DFT results

crystal  system  functional  remark  nickel 2p3/2 core-electron binding energy shift (ΔCEBE) from the same level in the substrate [eV]
clean Ni(111) surface  surface Ni atom (bonded to 9 Ni, and to Mo of the adsorbate; 0.1 Å below the adsorbate-free surface's top heavy atom) beside reacted MoO2Cl2 (split into ClMoO2 (on Ni) and Cl (on Ni)), areal coverage of 1.20 per square nanometer  RPBE ΔSCF on r2SCAN+rVV10 geometries  its lab check passed, but had no case like this; other products may be lower; about the mean of a spin-split line  0.62